Computed values

[harmonic transition-state theory on optB88-vdW//rev-vdW-DF2] CH2CO* decomposition to CH2* + CO* on an Si-terminated MnP-type RhSi(011) slab with axes labelled so that b < a < c (remark: the same calculation in rev-vdW-DF2 missed its lab check on barriers): log10(kf/s⁻¹) at 200 °C = 5.0, log10(kf/s⁻¹) at 300 °C = 6.6, log10(kf/s⁻¹) at 400 °C = 7.7, common logarithm of the rate constant of the back reaction in s⁻¹ per site, at 300 °C and unit coverages = 6.5, log10 of the reactive sticking coefficient at 300 °C = 0.0
[LAK on r²SCAN geometries] amorphous In2O3, O atom (neighbours In at 2.01 Å (which has 5 O), In at 2.06 Å (5 O), In at 2.12 Å (6 O); 2.94 Å from the defect) at an O vacancy (charge +2; the missing O was bonded to 4 In; nearest metals In at 2.5 Å, In at 2.6 Å, In at 2.6 Å, In at 2.8 Å and In at 3.3 Å) (remark: such values missed their lab check; a learned potential made the glass; the sign means little, as η is near 1): ¹⁷O quadrupolar coupling constant C_Q = -4.24 MHz, η (EFG) = 0.93
[RPBE//rev-vdW-DF2] the reaction Ru(dmbd)(CO)* → Ru(dmbd)* + CO* on Ru(10-11), dmbd: 2,3-dimethylbutadiene (remark: this method puts whole depositions too far uphill): ΔE_rxn (species adsorbed separately) = -0.04 eV
[rev-vdW-DF2] ZnCl2 in solid form, framework structure, space group Pna21, 4 formula units per primitive cell (remark: this method missed its lab check on differences between like compounds; melting and decomposition are ignored; this functional's sublimation energies depend on the pseudopotentials): decadic logarithm of the saturation pressure p_sat in Pa at 25 °C = -8.6, decadic logarithm of the saturation pressure p_sat in Pa at 250 °C = 0.9, decadic logarithm of the saturation pressure p_sat in Pa at 300 °C = 2.0, decadic logarithm of the saturation pressure p_sat in Pa at 350 °C = 2.9, sublimation temperature at 1 Torr vapor pressure = 582 K
[PBE0-D3(BJ)//ωB97X-D3(BJ)] gas-phase dissociative electron attachment e⁻ + HfCl3(NHtBu) → HfCl2(NHtBu) + Cl⁻ (remark: not checked against measurements): 0 K thermochemical limit for the reaction = 1.75 eV
[r²SCAN+rVV10//rev-vdW-DF2] the reaction Ti(C6H6)* → Ti(cyclo[CCHCHCHCHCH])* + H* on Si-terminated TiSi(210) (axes b < c < a) (remark: the same calculation in rev-vdW-DF2 missed its lab check; the barrier may be too low, as DFT didn't follow the whole path): intrinsic activation energy of the surface step, from the adsorbed reactant = 1.14 eV
[r²SCAN+rVV10] rock salt AlN with Hf on 6.25% of the cation sites and compensating vacancies on 2.08% of the cation sites, stress-free, one quasi-random Al44Hf3N48 cell: V per cation = 17.00 Å3
[r²SCAN ΔSCF] TiN(001)/m-HfO2(010)/TiN(001) (+3.7 O/nm²), N atom (bonded to 6 Ti at 2.09 to 2.12 Å; 4.3 Å into the electrode from the electrode's outer plane) in a stack (remark: atoms' shifts narrowly missed their lab check; one small model of the interface): nitrogen 1s photoelectron binding energy Eb below the Fermi level, calibrated to one experimental reference line = 397.16 eV, N 1s core-level shift relative to the mean binding energy inside the electrode = 0.00 eV
[r²SCAN on r²SCAN+rVV10 geometries] bare Cu(111), P atom (bonded to 4 Cu of the surface) of reacted PCl3 (split into P (on Cu) and 3 × Cl (on Cu)), coverage 1.14 per nm² (remark: other products may be lower): atoms-in-molecules (AIM) charge on P in the ground state = -0.27 e, Q_Bader of P (final state, incl. core-hole charge) = -0.59 e, screening electrons gained by the adsorbate with the core hole (Bader count, which overstates charge transfer) = 1.32
[LAK on r²SCAN geometries] a-In–Ga–Zn–O with cation ratio In:Ga:Zn = 1:3:2, Ga atom (neighbours O at 1.83, 1.93, 1.95 and 2.01 Å; H at 1.81 Å; nearest metal Zn at 2.89 Å; 1.81 Å from the defect) at an O vacancy holding two H (charge +2; as one H on metal and a hydroxyl; the missing O was bonded to 2 In and 1 Ga; nearest metals Ga at 1.9 Å, In at 2.1 Å, In at 2.2 Å, Ga at 3.2 Å and Ga at 3.2 Å) (remark: such values missed their lab check; a learned potential made the glass): nuclear quadrupole coupling constant C_Q of ⁷¹Ga = 7.3 MHz, η (EFG) = 0.69
[RPBE + defect scattering theory] trigonal Ni2Al3 (P-3m1, No. 164), Cl substituting for Ni in an off-center position (remark: not checked against measurements): Tr(Δρ0)/(3c) (c → 0) = 28.7 μΩ cm per at.%
[harmonic transition-state theory on optB88-vdW//rev-vdW-DF2] reaction Mo(C2H5)Cl3* + H* → MoCl3* + C2H6* on the Mo(110) surface (remark: the same calculation in rev-vdW-DF2 missed its lab check on barriers; a bond is so stretched that an adsorbate may be little more than its pieces; further bonds break past the saddle): log10(kf/s⁻¹) at 200 °C, per site at unit coverages = 2.6, log10(kf/s⁻¹) at 300 °C, per site at unit coverages = 4.6, log10(kf/s⁻¹) at 400 °C, per site at unit coverages = 6.0
[HSE06 ΔSCF on r²SCAN+rVV10 geometries] F-terminated α-cristobalite SiO2(101) (4.9 F/nm²), surface Si atom (bonded to F and 3 O, and to N of the adsorbate; 1.2 Å below the adsorbate-free surface's top heavy atom) beside intact adsorbed HNMe2, adsorbed at an areal density of 0.61/nm² (remark: its lab check passed, but had no case like this): BE(Si 2p3/2) relative to E_vac of the surface prior to adsorption (single-line experimental calibration) = 109.75 eV, Si 2p3/2 binding energy shift relative to the substrate peak = -0.09 eV
[r²SCAN+rVV10] otherwise clean Si(001)-2×1, reaction CH3* + H* → CH4(g) (recombinative desorption) at the two atoms of one dimer (Si-CH3 and Ge-H), 2.36 nm² cell (remark: this method missed its lab check on barriers; a higher saddle may lie on the way; other bonds change too; the surface rearranged as it relaxed): forward reaction barrier, Ea,fwd = 2.33 eV, reverse barrier from the adsorbed products = 1.06 eV
[ωB97M-V//ωB97X-D3(BJ)] gaseous Sc(NH2)⁻, anion of: amidoscandium: ground state multiplicity M = 2
[r²SCAN] cubic NiAl (Pm-3m, No. 221), ruthenium atom occupying a nickel lattice site (Ru_Ni) (remark: not checked against measurements): dissolution energy of Ru with elemental bulk Ru and Ni as reference states = -0.09 eV
[r²SCAN] amorphous In-Zn-O with In:Zn = 1:3, Zn atom (bonded to 5 O at 1.94 to 2.47 Å), pristine, quenched model 3 (remark: such values missed their lab check; a learned potential made the glass): zinc-67 quadrupolar coupling C_Q = -15.4 MHz, η (EFG) = 0.06
[vdW-DF2] Zr(NMe2)4 adsorbed on bare Rh(111), molecularly adsorbed at 1.01 per nm² (remark: the same calculation in r2SCAN+rVV10 missed its lab check): binding energy to the surface (negative if bound) = -2.15 eV
[PBEsol + Landauer transport] substitutional Ta on Ti sites at the (011) twin boundary in C54 TiSi2, 3.53 solutes/nm², a < b < c setting (remark: the same calculation in r2SCAN missed its lab check on pure metals' clean boundaries; the solute hardly binds there; the solute's site lies off the boundary plane; may not be converged): change in specific resistance relative to the clean grain boundary = 0.264 fΩ m², RA product = 1.05 fΩ m², ⟨R⟩, average electron reflection probability = 39.0 %, Landauer G/A = 0.3727 ×10¹⁵ S/m²
[r²SCAN + T-matrix and Boltzmann transport] zinc-blende GaAs (F-43m, No. 216), interstitial boron (B_i), [defect] = 1×10²⁰ cm⁻³, q = +1, ignoring scattering from mobile carriers (remark: this method missed its lab check on dopants that give free carriers; the defect's scattering is probably a little low): 200 K lattice thermal conductivity = 29.7 W m⁻¹ K⁻¹, 400 K lattice thermal conductivity = 17.4 W m⁻¹ K⁻¹, 600 K lattice thermal conductivity = 12.4 W m⁻¹ K⁻¹
[r²SCAN with HSE06 band edges] cubic Dy2O3 (Ia-3, No. 206), silicon atom occupying an oxygen lattice site (Si_O) (remark: an unsure finite-size correction; such peaks were too low in GaN): luminescence band maximum for radiative capture of a hole by the defect with charge +3 = 2.32 eV
[r²SCAN-D4/SMD//B3LYP-D4] aqueous cleavage of the Si-N bond of SiF3-N(SiH3)2 (a cluster model of silicon nitride) by HO2⁻ (keeping its O-O bond), associative attack at 1 molar etchant, with 3 more water molecules included explicitly (remark: this method missed its lab check; the change with temperature is unreliable; ωB97M-V's Si-N barriers are far below those from measured etch rates): log10 of the Eyring rate constant per bond (s⁻¹) at 80 °C and 1 M etchant = 3.4
[CCSD(T)//ωB97X-D3(BJ)] unimolecular gas-phase decomposition of ScCl3(OH2) to ScCl3 + H2O (remark: not checked against measurements): bond dissociation energy at 0 K = 1.31 eV
[r²SCAN+rVV10] lone Co atom on a substrate-free h-BN monolayer having a single vacancy at an N site, at the top of the penetration barrier: out-of-plane position relative to the sheet center plane = -0.27 angstrom, q_Bader(Co) = -0.89 e, Co magnetic moment (Hirshfeld) = 0.00 Bohr magnetons, total magnetization = 0 Bohr magnetons, closest Co–B distance = 1.73 angstrom, energy required to deform the sheet = 3.11 eV
[r²SCAN+rVV10] Ti-doped antipolar orthorhombic Pbca Hf0.5Zr0.5O2 with 37.5% of the cation sites occupied by Ti, relaxed lattice parameters and positions (zero stress), one Ti12Hf10Zr10O64 SQS, no configurational averaging: average effective coordination number of Ti = 6.5, mean bond distance of Ti to its bonded neighbours = 2.029 angstrom, average effective coordination number of Hf = 6.8, mean bond distance of Hf to its bonded neighbours = 2.120 angstrom, average effective coordination number of Zr = 6.8, mean bond distance of Zr to its bonded neighbours = 2.132 angstrom
[HSE06-D3(BJ)//r²SCAN+rVV10] α-AlF3(01-12) plus one AlF3 unit, reaction Al(CH3)* + F* + CH4(g) → Al(CH3)2* + HF(g) at the added Al atom (originally bonded to 5 F), simulation cell with a 1.92 nm² cross-section parallel to the surface (remark: not checked against measurements): energy of reaction for ligand uptake = 2.25 eV
[PBE0-D3(BJ)/SMD//B3LYP-D4] aq. reaction producing SiH2(OOH)(GeH3) + GeH4 from H2O2 + SiH2(GeH3)2, 1 molar in pure water, molecules treated as undissociated, explicit solvent omitted (remark: checked against only a few measurements): free-energy change ΔG from reactants to products at 25 °C = -25.5 kJ mol⁻¹
[B2GP-PLYP-D3(BJ)//ωB97X-D3(BJ)] dissociative electron ionisation of an isolated LaCl2I molecule giving neutral LaCl2, I⁺ and 2 outgoing electrons (remark: not checked against measurements; includes a large, rough spin-orbit shift): 0 K thermochemical limit for the reaction = 14.18 eV
[PBE0-D3(BJ)] gaseous ReBr3: ET − EQ = 42.6 kJ mol⁻¹, energy of the broken-symmetry singlet relative to the quintet = 70.9 kJ/mol
[HSE06 on r²SCAN geometries] amorphous In-Ga-Zn oxide (In:Ga:Zn = 1:3:6), O atom (bonded to 1 Ga and 2 Zn; 3.83 Å from the defect) at interstitial H (charge -1; as a hydroxyl; nearest metals Zn at 2.4 Å, Zn at 2.4 Å, Zn at 2.6 Å, Zn at 2.7 Å and In at 2.7 Å) (remark: such values missed their lab check; a learned potential made the glass; it may ionize in a larger cell; metals trap two of the electrons, and in HSE06 such forms are almost never as stable as charge +1): ¹⁷O quadrupolar coupling constant C_Q = 4.87 MHz
[harmonic transition-state theory on optB88-vdW//rev-vdW-DF2] reaction NiCl2* + SiCl3* → NiCl* + SiCl4* on the Si-terminated NiSi2(111) surface (remark: the same calculation in rev-vdW-DF2 missed its lab check on barriers; a lower minimum lies just before the saddle; only an estimate, as no saddle converged; further bonds break past the saddle): log10(kf/s⁻¹) at 200 °C, per site at unit coverages = 4.3, log10(kf/s⁻¹) at 300 °C, per site at unit coverages = 5.6, log10(kf/s⁻¹) at 400 °C, per site at unit coverages = 6.4
[r²SCAN+rVV10] P42/nmc-phase Hf0.5Zr0.5O2 whose cation sites are 6.25% Al and whose O sites are 1.56% vacant, the vacancies compensating the dopant, epitaxial constraint: polar phase (001), biaxial strain -1%, orientation of lowest energy for this phase, 1 SQS, Hf15Zr15Al2O63: calculated density = 8.104 g/cm3, effective polar phonon wavenumber = 181 cm^-1